DFT results

An O atom (bonded to 3 In and 1 Zn; 3.44 Å from the defect) at interstitial H (charge +1; as a hydroxyl; nearest metals In at 2.5 Å, In at 2.7 Å, In at 2.8 Å, Zn at 2.8 Å and In at 2.9 Å) in amorphous In-Ga-Zn oxide (In:Ga:Zn = 2:1:2) was studied in HSE06 on r2SCAN geometries (remark: such values missed their lab check; a learned potential made the glass; includes a lasting rearrangement of the glass), where its C_Q(¹⁷O) equals 1.79 MHz.